First-principles data

formula & space group & case & functional & remark & result \\
\hline
Hf1 O2 & Pca2$_{1}$ & Ti$_{\mathrm{Hf}}$–H$_{\mathrm{i}}$ complex, charge 0, spin 1/2, about C1 symmetry, nucleus: Ti with 7 O at 2.08 to 2.34 Å and 1 H at 2.30 Å, part of the defect and with the most spin & r²SCAN on HSE06 geometries & transition-metal guests' couplings missed their lab check; the electron may be partly the host's own; the orbital term is left out, and may be large; in a test radical the isotropic part was over 25% off the all-electron value & A$_{dip}$(⁴⁷Ti) (A∥ = A$_{iso}$ + 2A_dip) 16.4 MHz \\
gaseous AlMe2Et & - & name: ethyldimethylaluminium & G0W0@ωB97X-D3(BJ)//ωB97X-D3(BJ) & not checked against measurements & E$_{B}$ of occupied level 8 (numbered from the HOMO, degenerate levels grouped) 15.0 eV; E$_{B}$ of occupied level 9 (numbered from the HOMO, degenerate levels grouped) 19.9 eV; E$_{B}$ of occupied level 10 (numbered from the HOMO, degenerate levels grouped) 21.8 eV; E$_{B}$ of occupied level 11 (numbered from the HOMO, degenerate levels grouped) 23.7 eV \\
amorphous Ta2O5 & - & reaction Ta-O + CH3OH → Ta-OCH3 + H-O of one molecule with one Ta-O bond, at the bond with the lowest transition state found & r²SCAN on r²SCAN+rVV10 geometries & barely checked against measurements; a learned potential made the glass; probably about 0.2 eV too low, to judge by coupled cluster on molecules; the search is unsure in glasses with a metal; the attacked bond doesn't fully break & activation energy E$_{a}$ from the lowest-energy pre-reaction state at the bond 0.38 eV \\
isolated Mo adatom at the B-type step (triangular microfacet) on Zr(0001) & - & - & RPBE & the adatom is metastable, as it's lower once it enters or rearranges the surface; the program warned about an electronic state; the slab's magnetism may be an artefact & step attachment energy at the ascending step edge, relative to the terrace (negative if bound to the step) -1.211 eV \\
Al1 Os1 & Pm-3m & freestanding NW (wire axis ∥ [110], D = 0.99 nm), Al$_{12}$Os$_{12}$ per period, 24 atoms in total & r2SCAN & - & bond deficit of the ideal cut normalised to the bulk bond count (r$_{cut}$ = 3.12 Å) 27 %; proportion of under-coordinated atoms in the unrelaxed, as-cut geometry 75 % \\
β-Si$_{3}$N$_{4}$(0001) slab terminated by 6.0 NH$_{2}$ and 6.0 NH per square nanometer of surface & - & Hf atom (in Cl5H5HfN3Si2; bonded to 3 N, and to 4 N of the surface) of the adsorbed product of the step Hf-N-H* + Si2Cl6 → Hf-N-Si(SiCl3)Cl2* + HCl (earlier: HfCl4 binds at N-H and loses Cl as HCl, then NH3 replaces the grafted group's Cl with NH2, releasing HCl (three times); SiCl3 = trichlorosilyl), adsorbed at an areal density of 0.67/nm² & PBEsol ΔSCF on r²SCAN+rVV10 geometries & its lab check passed, but had no case like this; its calibration, in a metal, may not carry over; the product may have lower forms; less sure for a transition metal in a compound & Hf 4f7/2 core-level binding energy (CLBE, from the surface's pre-adsorption vacuum level, aligned to one measured peak) 19.08 eV \\
monoclinic ZrO2 & P21/c & Ag on Zr's site, charge -3, atom: Zr with 7 O at 1.93 to 2.33 Å, 3.9 Å from the defect & HSE06 ΔSCF on r²SCAN geometries & such values missed their lab check, which had only other elements & Zr 3d core-level shift (CLS) referenced to the ideal bulk crystal -0.87 eV \\
non-crystalline SiO$_{2}$ with OH, rearranged, then with added HF at an areal density of 4.1 nm⁻² & - & recoil ejection of SiF2(OH) from the surface, recoil: 15.33 eV to whole SiF$_{2}$(OH), direction: outward normal, surface attachment: 1 Si-O bond, depth of group's Si below highest atom: 2.76 Å, cell: 1.45 nm², temperature: 0 K, one trajectory & r²SCAN molecular dynamics & a learned potential made the glass & magnetization integrated over the atomic spheres of the SiF$_{2}$(OH) at 8.8 fs 0.00 Bohr magnetons; magnetization integrated over the atomic spheres of the SiF$_{2}$(OH) at 19.3 fs 0.00 Bohr magnetons; magnetization integrated over the atomic spheres of the SiF$_{2}$(OH) at 29.8 fs 0.00 Bohr magnetons; magnetization integrated over the atomic spheres of the SiF$_{2}$(OH) at 43.3 fs 0.00 Bohr magnetons; magnetization integrated over the atomic spheres of the SiF$_{2}$(OH) at 59.8 fs 0.00 Bohr magnetons; magnetization integrated over the atomic spheres of the SiF$_{2}$(OH) at 85.3 fs 0.00 Bohr magnetons \\
Ta & Im-3m & Ag replacing Ta at a ⟨100⟩ dislocation of edge character, slip vector ⟨100⟩ on (011), line sense along ⟨011⟩, one defect per 9.3 Å of dislocation length & PBEsol & - & shortest interatomic distance to Ag in the bulk crystal 2.88 Å; Lowdin charge of Ag, bulk 0.66 e \\
Ir(111) (clean surface) & - & Cl atom (bonded to Nb) of intact adsorbed NbCl5, adsorbed at an areal density of 0.98/nm² & PBEsol ΔSCF on r²SCAN+rVV10 geometries & its lab check passed, but had no case like this; a charge-transfer final state, so the main line may lie higher & binding energy of the Cl 2p3/2 photoemission line (zero at the Fermi level, calibrated using one measured line) 197.77 eV \\
Al-terminated θ-CuAl$_{2}$(001) precovered with 2.2 hfac per nm², with CH$_{3}$ adsorbed & - & 1.83 nm² cell, hfac: hexafluoroacetylacetonate & rev-vdW-DF2 & this method missed its lab check on clean surfaces; the surface itself rearranges; the layer rearranges into a lower form than its reference; the search may have missed a lower arrangement of the layer & adsorption energy (negative values indicate binding) -2.23 eV \\
gaseous PMe2(SiMe3) & - & name: dimethyl(trimethylsilyl)phosphine & G0W0@ωB97X-D3(BJ)//ωB97X-D3(BJ) & - & E$_{B}$ of occupied level 7 (numbered from the HOMO, degenerate levels grouped) 14.3 eV; E$_{B}$ of occupied level 8 (numbered from the HOMO, degenerate levels grouped) 14.6 eV; E$_{B}$ of occupied level 9 (numbered from the HOMO, degenerate levels grouped) 14.9 eV; E$_{B}$ of occupied level 10 (numbered from the HOMO, degenerate levels grouped) 15.4 eV; E$_{B}$ of occupied level 11 (numbered from the HOMO, degenerate levels grouped) 17.9 eV \\
reaction Al(CH3CH(CH2)CH3)3(g) + Ru(chd)(CO)3(g) → RuAl(s) + chd(g) + 3 CH3C(CH2)CH3(g) + 3 CO(g) + 3/2 H2(g) & - & chd: 1,3-cyclohexadiene & ωB97M-V with measured sublimation enthalpies and rev-vdW-DF2's formation energy of the solid & this method missed its lab check & reaction enthalpy ΔH at T = 298 K 2.11 eV \\
conversion of [Mn(C$_{6}$H$_{4}$O$_{2}$)(H$_{2}$O)$_{4}$] to [Mn(C$_{6}$H$_{4}$O$_{2}$)(OH)(H$_{2}$O)$_{2}$]⁻ in water by H⁺ dissociation coupled with H$_{2}$O elimination & - & ligand, in any protonation state: catecholate & r²SCAN-D4/SMD//B3LYP-D4 with no outer waters and a literature proton hydration energy & the same calculation in ωB97M-V/SMD missed its lab check; the method's mean absolute error on like measurements is 4.0 log units & dissociation constant (pKa, 25 °C) 12.6 \\
4H-SiC & P6$_{3}$mc & P$_{\mathrm{Si}}$–S$_{\mathrm{C}}$ complex, polytype 4H, total charge Q = +1, local symmetry Cs & r2SCAN & - & ⟨d(P–C)⟩ over 3 C neighbors of the defect P 1.807 Å; total spin magnetic moment 0 Bohr magnetons \\
a-Ga-Zn-O (cation ratio Ga:Zn = 1:1) & - & Ga atom (bonded to 5 O; 2.57 Å from the defect) at interstitial H (charge +1; as a hydroxyl; nearest metals Zn at 2.3 Å, Ga at 2.6 Å, Ga at 2.6 Å, Zn at 2.6 Å and Zn at 2.7 Å) & r2SCAN & not checked against measurements; a learned potential made the glass; without the cell's charged background, about 0.2 eV higher per unit of positive charge; with the core hole its sign may differ & initial-state chemical shift of the Ga 1s binding energy from its mean in the defect-free film 0.16 eV; initial-state Ga 1s core-level binding energy shift relative to the same atom in the defect-free structure 0.28 eV \\
aqueous conversion of [Cd(CH2N5)(OH)(H2O)4] (distorted octahedral, singlet, ligand bound by 1 ring N) to [Cd(CH2N5)(OH)(H2O)3] (trigonal bipyramidal, singlet, ligand bound by 1 ring N) & - & balanced by liquid water; ligand, in any protonation state: 5-aminotetrazolate & ωB97M-V/SMD//B3LYP-D4 with no outer waters & not checked against measurements & change in standard Gibbs free energy at 25 °C -0.9 kJ/mol \\
a-Ga-Zn-O (cation ratio Ga:Zn = 1:5) & - & O atom (bonded to 1 Ga and 3 Zn; 3.53 Å from the defect) at interstitial H (charge +1; as a hydroxyl; nearest metals Zn at 2.3 Å, Zn at 2.3 Å, Zn at 2.5 Å, Zn at 2.6 Å and Zn at 2.6 Å) & HSE06 on r²SCAN geometries & such values missed their lab check; a learned potential made the glass & ¹⁷O NMR quadrupolar coupling parameter C_Q 3.52 MHz \\
dimethylamine adsorbed on an adsorbate-free Ni(100) surface & - & molecularly adsorbed at 1.04 per nm² & rev-vdW-DF2 & - & shortest adsorbate–surface N–Ni distance 2.03 Å \\
a-Ga-Zn-O (cation ratio Ga:Zn = 2:1) & - & Ga atom (bonded to 4 O at 1.81 to 1.90 Å), sample 7, generated by quenching, no defect introduced & r2SCAN & such values missed their lab check; a learned potential made the glass & C_Q (e²qQ/h) of ⁷¹Ga 15.8 MHz; EFG asymmetry parameter η 0.56 \\
amorphous InGaZnO4 of low density (5.24 g/cm³) & - & Zn atom (with a share of the trapped electrons; neighbours O at 1.92 and 2.05 Å; H at 1.81 Å; nearest metal In at 2.54 Å; 1.25 Å from the defect) at an O vacancy with one H 2.5 Å away (charge -1; as H on metal; the missing O was bonded to 1 In and 2 Zn; the metals nearest to the vacant site are Zn at 1.2 Å, In at 1.9 Å, Zn at 2.8 Å, Ga at 3.1 Å and Ga at 3.4 Å) & HSE06 ΔSCF on r²SCAN geometries & not checked against measurements; a learned potential made the glass; metals trap two of the electrons, and in HSE06 such forms are almost never as stable as charge +1; without the cell's charged background, about 0.2 eV higher per unit of positive charge & Zn 2p chemical shift in binding energy, referenced to the average of all Zn sites in the defect-free film 0.22 eV \\
cubic diamond (C) & - & point defect La$_{\mathrm{C}}$, q = +1 & HSE06 (partly with r²SCAN force constants) + T-matrix & not checked against measurements; from a small supercell, whose images affect the defect strongly & lowest phonon scattering resonance frequency (sharp or broad) from phase-shift analysis 5.4 THz \\
(2×2)-O/Ru(0001), 0.25 ML in hcp hollow sites & - & band of the torsion of CH3 bonded to N (3 modes per cell) at the reacting site after the step Hf(NMe2)4 → Hf(NMe2)3* + NMe2*, computational cell 1.0 nm² in area & r²SCAN+rVV10 & such values missed their lab check in r2SCAN+rVV10; the product may have lower forms & harmonic frequency ω of the band's lowest-frequency mode 328 cm^-1; harmonic wave number of the uppermost mode in the band 358 cm^-1 \\
polar o-phase (Pca21) Hf$_{0.5}$Zr$_{0.5}$O$_{2}$ (001) film with 6 layers of metal ions and vacuum on both sides & - & polar axis c, Hf and Zr in alternating planes, 1×2 cell, with 2 OH⁻ on the positive face and 2 H⁺ on the negative face, doped with 2 La for Hf and 1 O vacancy per 53 Å² cell, dopants in the middle layers & r²SCAN on r²SCAN+rVV10 geometries & not checked against measurements; includes a rearrangement of a face; sensitive to the arrangement of H; its sign can depend on which middle layer the dopants took & change in vacuum-level offset upon doping (positive-polarization face minus negative-polarization face) -1.24 eV \\
extra H atom at an interstitial site near the amorphous La$_{2}$O$_{3}$/amorphous SiO$_{2}$ interface & - & a-La$_{2}$O$_{3}$, 5.5 Å from interface 1, neighbours 1 La + 1 O at q = +2, 4 La at q = -1, E$_{F}$ = VBM of a-La$_{2}$O$_{3}$, μ from the H$_{2}$ molecule & HSE06 & one site in one model; includes a wider rearrangement of the stack; not converged with the cell's size; its depth differs with its charge; not checked against measurements & formation energy (q = +1) -3.36 eV \\
non-crystalline In–Ga–Zn oxide with [In]:[Ga]:[Zn] = 5:1:6 & - & O atom (bonded to 2 In and 2 Zn; 2.63 Å from the defect) at interstitial H (charge -1; as H on metal; nearest metals Zn at 1.7 Å, In at 1.9 Å, Zn at 2.2 Å, Zn at 3.3 Å and Zn at 3.3 Å) & r2SCAN & such values missed their lab check; a learned potential made the glass; usually not the lowest form at this charge & ¹⁷O NMR quadrupolar coupling parameter C_Q 2.09 MHz; EFG asymmetry parameter η 0.85 \\
FeF3(01-12) at its fivefold site & - & reaction Fe(CH3)2* + F* + Al(CH3)3(g) → Fe(CH3)3* + AlF(CH3)2(g) at a top Fe atom (originally bonded to 5 F), 1.33 nm² cell & HSE06-D3(BJ)//r²SCAN+rVV10 & not checked against measurements; a state may be metastable; its electronic state is in doubt & energy change on ligand uptake 0.08 eV \\
non-crystalline In–Ga–Zn oxide with [In]:[Ga]:[Zn] = 4:2:3 & - & O atom (bonded to 1 In, 1 Ga and 2 Zn; 3.23 Å from the defect) at an O vacancy (charge 0; the missing O was bonded to 2 In and 2 Zn; nearest metals Zn at 1.8 Å, In at 1.9 Å, Zn at 2.1 Å, In at 2.4 Å and Ga at 3.4 Å) & LAK on r²SCAN geometries & such values missed their lab check; a learned potential made the glass & ¹⁷O NMR quadrupolar coupling parameter C_Q -1.98 MHz \\
product complex of the gas-phase protolysis RhF$_{6}$ + (CH$_{3}$)$_{3}$CNH$_{2}$ → Rh((CH$_{3}$)$_{3}$CNH)F$_{5}$ + HF & - & S = 3/2 & ωB97X-D3(BJ) & - & entropy difference ΔS vs. free reactants (298 K, 1 bar) -135.1 J/(mol K); net Hirshfeld charge on the first reactant moiety -0.46 e; integrated spin density on the atoms of reactant 1 2.04 \\
Ga$_{2}$O$_{3}$ with an amorphous structure & - & O atom (bonded to 4 Ga; 3.99 Å from the defect) at interstitial H (charge +1; as a hydroxyl; nearest metals Ga at 2.3 Å, Ga at 2.4 Å, Ga at 2.7 Å, Ga at 2.7 Å and Ga at 3.0 Å) & LAK on r²SCAN geometries & such values missed their lab check; a learned potential made the glass & ¹⁷O NMR quadrupolar coupling parameter C_Q 3.63 MHz \\
hydroxylated cubic bixbyite In$_{2}$O$_{3}$(111) (3.4 bridging OH/nm²) & - & N atom (in C6H18N3Ti; bonded to 2 C and Ti) of the adsorbed product of the step O-H* + Ti(NMe2)4 → O-Ti(NMe2)3* + HNMe2, adsorbed at an areal density of 0.56/nm² & r²SCAN on r²SCAN+rVV10 geometries & the product may have lower forms & Bader charge on N in the ground state -1.24 e; q$_{Bader}$(N) with the core hole (hole charge included) -1.19 e; change in adsorbate Bader electron population from the ground state to the core-hole state (overestimates electron transfer) 0.23 \\
a-Ga-Zn-O (cation ratio Ga:Zn = 5:1) & - & O atom (bonded to 2 Ga and 1 Zn; 2.69 Å from the defect) at an O vacancy holding two H (charge 0; as two H on metals; the missing O was bonded to 2 Ga and 1 Zn; nearest metals Ga at 1.7 Å, Ga at 1.9 Å, Zn at 2.0 Å, Ga at 3.0 Å and Ga at 3.2 Å) & LAK on r²SCAN geometries & such values missed their lab check; a learned potential made the glass & ¹⁷O NMR quadrupolar coupling parameter C_Q 4.96 MHz \\